## a-InGaZnO<sub>4</sub> at a low density of 4.75 g/cm³, O atom (bonded to 2 In and 1 Ga; to 2 In, 1 Ga and 1 Zn without the defect; 3.87 Å from the defect) at interstitial H (charge -1; as H on metal; nearest metals Ga at 1.6 Å, In at 2.6 Å, Zn at 2.7 Å, In at 3.4 Å and Ga at 3.6 Å)
LAK on r2SCAN geometries results
remark: such values missed their lab check; a learned potential made the glass; usually not the lowest form at this charge
quadrupole coupling C_Q of ¹⁷O: 4.09 MHz

## Gd,Nb co-doped antipolar orthorhombic Pbca ZrO<sub>2</sub> with 3.12% Gd and 3.12% Nb on the cation sites, zero pressure, one Zr<sub>30</sub>GdNbO<sub>64</sub> SQS
GGA-PBEsol results
remark: not checked against measurements
energy relative to the polar Pca21 phase: -11.5 meV per formula unit

## Ge(100)-(2×1) with the dangling bond of each dimer atom saturated by H, band of the Ge-Cl stretch of Cl bonded to Ge (one mode per cell) at the reacting site after the step Ge-H* + HfCl4 → Ge-Cl* + HfHCl3, cell area 1.3 nm²
rev-vdW-DF2 results
remark: the product may have lower forms
harmonic wavenumber: 359 cm-1

## gallium antimonide in F-43m, No. 216, (110) APB, ε<sub>∥</sub> = +2% (biaxial, in-plane, tension positive), repeat distance 30 Å
r²SCAN results
remark: not checked against measurements; a shift away from the gap comes only from the repetition
theoretical band gap narrowing: 0.053 eV
valence band edge relative to the perfect crystal's: 0.117 eV
conduction band edge relative to the perfect crystal's: 0.063 eV

## single gas-phase pair of neutral V and Bi atoms, state: lowest found, energy reference: free atoms
scalar-relativistic ωB97M-V results
remark: not checked against measurements; lacks spin-orbit coupling, which matters here
interaction energy (1 Å apart): 199.0 eV
interaction energy (1.1 Å apart): 133.6 eV
interaction energy (1.2 Å apart): 90.48 eV
interaction energy (1.3 Å apart): 60.16 eV
interaction energy (1.4 Å apart): 40.02 eV
interaction energy (1.5 Å apart): 26.49 eV

## surface reaction WF<sub>3</sub>_ads → WF<sub>2</sub>_ads + F_ads on single-crystal W(110)
r2SCAN+rVV10//rev-vdW-DF2 results
remark: the same calculation in rev-vdW-DF2 missed its lab check
activation barrier from the adsorbed reactant: 0.72 eV

## grain-boundary diffusion of Cu along the (10-12)[1-210] symmetric tilt boundary of hcp Ru
r²SCAN results
remark: this method missed its lab check; may depend on the cell's width
activation energy in the easiest direction minus the bulk's: -1.09 eV
activation energy in the easiest direction minus the bulk's, plus the segregation energy: -1.66 eV

## alpha-quartz silica, Pt<sub>Si</sub> defect, net magnetization 1 μB (q = +1), 2 μB (q = 0)
HISS results
remark: the spin is unsure; a lower electronic state was found; such values missed their lab check
vertical emission energy if radiative (electron capture at charge +1): 5.70 eV
vertical photoionization energy (electron release from charge 0): 8.36 eV
vertical emission energy if radiative (hole capture at charge 0): 0.61 eV
vertical photoionization energy (hole release from charge +1): 3.27 eV

## breakdown of SiH<sub>3</sub>SiH<sub>2</sub> already adsorbed on molybdenum (110) into SiH<sub>3</sub>* and SiH<sub>2</sub>*
harmonic transition-state theory on optB88-vdW//rev-vdW-DF2 results
remark: the same calculation in rev-vdW-DF2 missed its lab check on barriers; the saddle is mainly another motion than the bond's breaking; further bonds break past the saddle
log10 of the forward rate constant in s⁻¹ (200 °C): 9.1
log10 of the forward rate constant in s⁻¹ (300 °C): 9.6
log10 of the forward rate constant in s⁻¹ (400 °C): 10.0
log10 of the backward rate constant in s⁻¹ (300 °C, per site at unit coverages): -3.9

## ruthenium monosilicide in Pm-3m, No. 221, F at a vacancy trap on the Ru sublattice, F with 3 Si and 1 Ru neighbors, incl. vacancy formation, μ_F from HF with H<sub>2</sub> released, μ_Ru from pure Ru
r2SCAN+rVV10 on rescaled r2SCAN geometries results
remark: not checked against measurements
solution energy (without zero-point energy): 4.41 eV
solution energy (with zero-point energy from r2SCAN): 4.34 eV

## single Ti adatom on Si(111), with one CH3 on each top Si atom, not reacted with the substrate
rev-vdW-DF2 results
remark: the same calculation in r2SCAN+rVV10 missed its lab check; an atom lies within the surface
binding energy against the free atom (positive if bound): 2.39 eV

## the gas-phase ion-pair formation e⁻ + InEt(hmds) → In(hmds)⁻ + C2H5⁺ + e⁻, hmds: bis(trimethylsilyl)amido
ωB97M-V//ωB97X-D3(BJ) results
remark: not checked against measurements
thermochemical threshold energy at 0 K: 8.23 eV

## amorphous 1:3:2 indium-gallium-zinc oxide, Ga atom (bonded to 5 O; 3.75 Å from the defect) at interstitial H (charge -1; as a hydroxyl; nearest metals Ga at 2.5 Å, Zn at 2.5 Å, Ga at 2.6 Å, In at 3.0 Å and Zn at 3.4 Å)
r²SCAN results
remark: not checked against measurements; a learned potential made the glass; metals trap two of the electrons, and in HSE06 such forms are almost never as stable as charge +1; without the cell's charged background, about 0.2 eV higher per unit of positive charge; with the core hole its sign may differ
initial-state Ga 1s binding-energy shift (relative to its element's mean in the defect-free film): -0.20 eV
initial-state Ga 1s binding-energy shift (relative to the same atom without the defect): -0.06 eV

## amorphous Y2Si2O7, reaction Si-O + H2O → Si-OH + H-O of one molecule with one Si-O bond, at one 1.57 Å bond picked for a low transition state, with the attacked Si bonded to 4 O, and the leaving O to 1 Si and 1 Y at an angle of 139° to the bond, at the transition state
r2SCAN+rVV10 results
remark: a learned potential made the glass; other bonds change too; the highest of 2 saddles; the attacked bond doesn't fully break; a higher saddle may lie on the way
distance from the attacked Si to the leaving O: 1.65 Å
distance from the attacked Si to the molecule's O: 2.26 Å
distance from the molecule's O to the transferred H: 1.86 Å
distance from the leaving O to the transferred H: 0.99 Å

## substitutional Al on Ti sites at the (113) twin boundary of C54-TiSi<sub>2</sub>, most stable site, one solute atom per 0.72 nm², with a the shortest axis and c the longest
r²SCAN results
shortest Al-Si distance from the solute: 2.52 Å
shortest Al-Ti distance from the solute: 3.12 Å
Bader charge of the Al solute: 1.73 e
Voronoi volume of the Al solute: 16.0 Å³

## the gas-phase dissociative electron attachment e⁻ + InCl(OEt) → In(OEt)⁻ + Cl
r2SCAN-D4//ωB97X-D3(BJ) results
remark: not checked against measurements
thermochemical threshold energy at 0 K: 1.94 eV

## L12 Ni3Si(111) with a flat, clean surface, primitive surface unit cell
r²SCAN results
remark: not checked against measurements
fraction of electrons reflected into another band: 0.31

## lutetium monosilicide in Cmcm, No. 63, randomly distributed Si vacancies, concentration 12% on the silicon sublattice, 6.2 per 100 sites overall
GGA-PBEsol results
shortest distance from Si to the nearest Si: 2.41 Å
shortest distance from Si to the nearest Lu: 2.79 Å
shortest distance from Lu to the nearest Lu: 3.29 Å

## single gas-phase pair of neutral Cu and Pd atoms, lowest-energy state found, μ > 0 for Pd(δ+) polarity
scalar-relativistic r2SCAN results
dipole moment (0.3 Å apart): -0.17 D
dipole moment (0.35 Å apart): -0.09 D
dipole moment (0.4 Å apart): 0.72 D
dipole moment (0.45 Å apart): 1.83 D
dipole moment (0.5 Å apart): 2.16 D
dipole moment (0.6 Å apart): 1.60 D

## amorphous Al<sub>2</sub>O<sub>3</sub> surface with 7.2 F atoms per nm², reaction F* + RuO4 → RuO4F* (bound by one of its O in the place of that F), 1.11 nm² supercell
optB88-vdW//r2SCAN+rVV10 results
remark: not checked against measurements; one patch of a glass that a learned potential made; the slab has a lower form
reaction energy (from the separated reactants to the adsorbed products): -0.17 eV

## m-HfO<sub>2</sub>(-111) chlorinated to 9.2 Cl per nm², ligand transfer Cl* + Sn(acac)2 → acac* + SnCl(acac), which hands acac to a top Hf atom (originally bonded to 4 O and 3 Cl), 1.31 nm² surface cell
RPBE//r2SCAN+rVV10 results
remark: not checked against measurements; a far lower form of the product probably exists; includes the strain of a crowded layer
reaction energy (from the separated reactants to the separated products): 0.34 eV
reaction energy (from the separated reactants to the adsorbed products, before desorption): 0.60 eV
desorption energy of the gaseous product: -0.26 eV

## third transition state in the aqueous cleavage of the Si-O bond of SiF3-OSiH3 (a cluster model of SiO2) by F⁻ with NH4⁺, 3 further explicit waters, etchant at 1 mol/L, its parts already together, associative path; at this point: 3 H transfers
ωB97M-V/SMD//B3LYP-D4 results
Si-O Wiberg bond order (bond to the leaving group): 0.50
intrinsic atomic orbital charge on the central Si: 1.95 e
intrinsic atomic orbital charge on the leaving O: -0.99 e

## single gas-phase pair of neutral Ca and Re atoms, state: lowest found, energy reference: free atoms
scalar-relativistic CCSD(T) results
remark: not checked against measurements; lacks spin-orbit coupling, which matters here
interaction energy (1.6 Å apart): 10.19 eV
interaction energy (1.8 Å apart): 4.620 eV
interaction energy (2 Å apart): 2.330 eV
interaction energy (2.2 Å apart): 1.426 eV
interaction energy (2.4 Å apart): 1.045 eV

## wurtzite AlN in P63mc, O on N's site next to a vacancy of Al, charge 0, spin 1, about Cs symmetry
PBEsol on HSE06 geometries results
net spin on all the Al atoms: 0.04 electrons
net spin on all the N atoms: 1.96 electrons
net spin on all the O atoms: 0.00 electrons

## CH2 adsorbed on Si-terminated hexagonal MoSi2(10-11)
rev-vdW-DF2 results
net Bader charge on the adsorbate: -1.23 e
work function change on adsorption (one adsorbate per 1.07 nm²): -0.29 eV
highest harmonic wavenumber of the adsorbate: 3046 cm-1

## gas-phase dissociative electron attachment e⁻ + TeCl(NHMe) → TeCl + NHMe⁻
CCSD(T)//ωB97X-D3(BJ) results
remark: not checked against measurements
thermochemical threshold energy at 0 K: 1.78 eV

## a-TiO<sub>2</sub> with an OH site density of 4.1 sites/nm², reaction HfCl4 → HfCl4* (between the inhibitors) at a full inhibitor layer of trimethoxy(propyl)silane (bound by Si(nPr)(OMe)3 + H* → SiC5H13O2* + CH4O; 2.0 per nm²), surface cell area 1.46 nm², p = 10 Pa
transition-state theory on HSE06-D3(BJ)//r2SCAN+rVV10 results
remark: not checked against measurements; from a constrained structure, not a true saddle; one patch of a glass that a learned potential made; the top may be a constrained point on the way into the layer; with estimated vibrations
log10 of the rate constant of the reaction from the adsorbed state in s⁻¹ (250 °C): 4.9

## the gas-phase ion-pair formation e⁻ + RhHCl2 → RhHCl⁺ (rearranged) + Cl⁻ + e⁻
CCSD(T)//ωB97X-D3(BJ) results
remark: not checked against measurements; a ground state's spin is unsure
thermochemical threshold energy at 0 K: 7.52 eV

## amorphous In2O3, O atom (bonded to 3 In; 2.31 Å from the defect) at interstitial H (charge -1; as H on metal; nearest metals In at 1.8 Å, In at 1.9 Å, In at 2.8 Å, In at 2.9 Å and In at 3.5 Å)
r²SCAN results
remark: not checked against measurements; a learned potential made the glass; usually not the lowest form at this charge; without the cell's charged background, about 0.2 eV higher per unit of positive charge; with the core hole its sign may differ
initial-state O 1s binding-energy shift (relative to its element's mean in the defect-free film): -0.04 eV
initial-state O 1s binding-energy shift (relative to the same atom without the defect): -0.17 eV

## clean Cu(111) surface, reaction hexyne → C6H9* + H* (by C-H scission; hexyne = 3-hexyne), surface cell area 0.88 nm², p = 10 Pa
transition-state theory on r2SCAN+rVV10 results
remark: this method missed its lab check on sticking probabilities; assumes that the H is carried off
log10 of the net rate per site in s⁻¹, ignoring competing reactions (150 °C): 1.2
log10 of the net rate per site in s⁻¹, ignoring competing reactions (250 °C): 3.5
log10 of the net rate per site in s⁻¹, ignoring competing reactions (350 °C): 4.3
log10 of the net rate per site in s⁻¹, ignoring competing reactions (450 °C): 4.3

## non-crystalline In-Zn oxide of metal composition In:Zn = 1:5, Zn atom (bonded to 4 O; 3.14 Å from the defect) at interstitial H (charge -1; as H on metal; nearest metals Zn at 1.6 Å, Zn at 1.7 Å, Zn at 2.4 Å, Zn at 2.6 Å and Zn at 3.1 Å)
r²SCAN results
remark: not checked against measurements; a learned potential made the glass; usually not the lowest form at this charge; without the cell's charged background, about 0.2 eV higher per unit of positive charge; with the core hole its sign may differ
initial-state Zn 1s binding-energy shift (relative to its element's mean in the defect-free film): -0.27 eV
initial-state Zn 1s binding-energy shift (relative to the same atom without the defect): 0.05 eV

## 4H-silicon carbide, As<sub>Si</sub>-Vac<sub>C</sub>, on the C h site and the Si h site, net spin polarization 0 μB in the +1 charge state and 1 μB in the 0 charge state
r²SCAN results
remark: such values missed their lab check
relaxation energy (charge +1, from the geometry of charge 0): 0.52 eV
Huang Rhys factor (charge +1, from the geometry of charge 0): 13
effective phonon energy (charge +1, along the +1/0 configuration coordinate): 34 meV
relaxation energy (charge 0, from the geometry of charge +1): 0.55 eV
Huang Rhys factor (charge 0, from the geometry of charge +1): 13
effective phonon energy (charge 0, along the +1/0 configuration coordinate): 37 meV